{"compound": "Ga2Mn6CN", "space_group": "P4/mmm", "system": "Cu at the Mn position (Cu_Mn) (next to 2 N), 16.7% Cu substitution", "method": "PBE", "density of states within about 0.4 eV of the Fermi energy [states/eV per atom]": 0.748, "spin polarization near the Fermi level [%]": -20.59, "net μ_spin per cell [μ_B]": 7.344, "max. atomic spin moment m_s [μ_B]": 2.046}
{"compound": "AlTi2N", "space_group": "P63/mmc", "system": "In at the Al position (In_Al), on 1 of 8 sublattice sites", "method": "LDA", "density of states within about 0.4 eV of the Fermi energy [states/eV per atom]": 0.455}
{"compound": "TiTaRu2", "space_group": "P4/mmm", "method": "revTPSS", "density of states within about 0.4 eV of the Fermi energy [states/eV per atom]": 0.990}
{"compound": "MnCrSb2", "space_group": "Pnnm", "method": "r²SCAN", "density of states within about 0.4 eV of the Fermi energy [states/eV per atom]": 0.359, "spin polarization near the Fermi level [%]": 38.78, "max. atomic spin moment m_s [μ_B]": 3.898}
{"compound": "Hf4CN3", "space_group": "R-3m", "system": "O at the N position (O_N) (site 1 of 2), on 1 of 12 sublattice sites", "method": "r²SCAN", "density of states within about 0.4 eV of the Fermi energy [states/eV per atom]": 0.239}
{"compound": "WMoAl10", "space_group": "P312", "method": "PBEsol", "density of states within about 0.4 eV of the Fermi energy [states/eV per atom]": 0.194}
{"compound": "GaTi6BSb", "space_group": "P-6", "system": "neutral H interstitial defect (H_i), cell size N_atoms = 27", "method": "SCAN", "density of states within about 0.4 eV of the Fermi energy [states/eV per atom]": 0.638}
{"compound": "Al5CuMoW", "space_group": "P4/mmm", "method": "PBEsol", "density of states within about 0.4 eV of the Fermi energy [states/eV per atom]": 0.189}
{"compound": "ordered Si0.5Ge0.2Sn0.3", "space_group": "R3m", "method": "revPBE", "density of states within about 0.4 eV of the Fermi energy [states/eV per atom]": 0.068}
{"compound": "B2 NiAl", "space_group": "Pm-3m", "method": "LDA", "density of states within about 0.4 eV of the Fermi energy [states/eV per atom]": 0.418}
{"compound": "ordered PtGe0.5Si0.5", "space_group": "Pm", "method": "r²SCAN", "density of states within about 0.4 eV of the Fermi energy [states/eV per atom]": 0.252}
{"compound": "Si2GeC", "space_group": "P1", "method": "MS2", "density of states within about 0.4 eV of the Fermi energy [states/eV per atom]": 0.057}
{"compound": "W2MoTaCN3", "space_group": "P3m1", "method": "PBE", "density of states within about 0.4 eV of the Fermi energy [states/eV per atom]": 0.315, "ΔH_mix relative to TaMo3CN3 (P3m1) and TaW3CN3 (P3m1) [meV atom⁻¹]": -35.31}
{"compound": "C15 Ir2Sc", "system": "Lu at the Sc position (Lu_Sc), on 1 of 8 sublattice sites", "method": "r2SCAN+rVV10", "density of states within about 0.4 eV of the Fermi energy [states/eV per atom]": 0.733}
{"compound": "PtSnSe4", "space_group": "P-3m1", "method": "PBE+D3(BJ)", "density of states within about 0.4 eV of the Fermi energy [states/eV per atom]": 0.211}
{"compound": "CuNiCo", "space_group": "P3m1", "system": "neutral antisite Co on the Ni sublattice (Co_Ni), cell size N_atoms = 27", "method": "PBEsol", "density of states within about 0.4 eV of the Fermi energy [states/eV per atom]": 1.024, "spin polarization near the Fermi level [%]": -61.86, "net μ_spin per cell [μ_B]": 20.12, "max. atomic spin moment m_s [μ_B]": 1.676}
{"compound": "ordered RuP0.5Sb0.5", "space_group": "Pmn21", "system": "neutral native P interstitial (P_i), cell size N_atoms = 32", "method": "PBEsol", "density of states within about 0.4 eV of the Fermi energy [states/eV per atom]": 0.511}
{"compound": "AlCuNi6", "space_group": "P4/mmm", "method": "PBEsol", "density of states within about 0.4 eV of the Fermi energy [states/eV per atom]": 1.126, "spin polarization near the Fermi level [%]": -32.86, "max. atomic spin moment m_s [μ_B]": 0.411}
{"compound": "Ca2CuAl7", "space_group": "P4mm", "method": "PBE+D4", "density of states within about 0.4 eV of the Fermi energy [states/eV per atom]": 0.267}
{"compound": "B2 RuZr", "method": "r²SCAN", "density of states within about 0.4 eV of the Fermi energy [states/eV per atom]": 0.302}
{"compound": "NbTiCN", "space_group": "R3m", "method": "PBE", "density of states within about 0.4 eV of the Fermi energy [states/eV per atom]": 0.351}
{"compound": "V2Zr", "space_group": "I41/amd", "system": "Ta at the Zr position (Ta_Zr), +2.4% equibiaxial strain parallel to (001), Ta doping level 25%", "method": "optB86b-vdW", "density of states within about 0.4 eV of the Fermi energy [states/eV per atom]": 1.623}
{"compound": "W3MoGeSi7", "space_group": "Pmm2", "system": "neutral Ge-on-W antisite (next to 1 Ge and 9 Si), 24-atom cell", "method": "r²SCAN", "density of states within about 0.4 eV of the Fermi energy [states/eV per atom]": 0.267}
{"compound": "RuZrSr2O6", "space_group": "I4/m", "system": "N at the O position (N_O) (6-fold site), 16.7% N substitution", "method": "r²SCAN", "density of states within about 0.4 eV of the Fermi energy [states/eV per atom]": 0.126, "spin polarization near the Fermi level [%]": 58.35, "net μ_spin per cell [μ_B]": 2.962, "max. atomic spin moment m_s [μ_B]": 1.771}
{"compound": "nickel disilicide (NiSi2)", "space_group": "Immm", "system": "In at the Si position (In_Si), doped at 1 in 16, biaxially strained by +2% in the (110) plane", "method": "PBEsol", "density of states within about 0.4 eV of the Fermi energy [states/eV per atom]": 0.281}
{"compound": "Ti6CN5", "space_group": "Cmmm", "method": "PBE", "density of states within about 0.4 eV of the Fermi energy [states/eV per atom]": 0.391}
{"compound": "PbCdNa2", "space_group": "F-43m", "system": "neutral Pb vacancy (V_Pb), cell size N_atoms = 32", "method": "PBEsol", "density of states within about 0.4 eV of the Fermi energy [states/eV per atom]": 0.262}
{"compound": "hexagonal pentamolybdenum trisilicide", "method": "LAK", "density of states within about 0.4 eV of the Fermi energy [states/eV per atom]": 0.784}
{"compound": "Al6TaTi", "space_group": "P4/mmm", "system": "neutral Ta vacancy (V_Ta), cell size N_atoms = 32", "method": "WC", "density of states within about 0.4 eV of the Fermi energy [states/eV per atom]": 0.323}
{"compound": "SnAg6Sb", "space_group": "Pmm2", "system": "neutral Ag vacancy (V_Ag) (site 1 of 4), cell size N_atoms = 32", "method": "PBE", "density of states within about 0.4 eV of the Fermi energy [states/eV per atom]": 0.288}
{"compound": "LaCuGa3", "space_group": "I4mm", "system": "neutral Ga-on-Cu antisite, 25-atom cell", "method": "r2SCAN+SOC", "density of states within about 0.4 eV of the Fermi energy [states/eV per atom]": 0.281}
{"compound": "LiTi3S6", "space_group": "P-3m1", "system": "neutral Ti vacancy (site 1 of 2), 30-atom cell", "method": "GFN1-xTB (tight binding)", "remark": "doubtful: it relaxed to a cell whose proportions differ from the given one's by over 8%", "density of states within about 0.4 eV of the Fermi energy [states/eV per atom]": 1.062}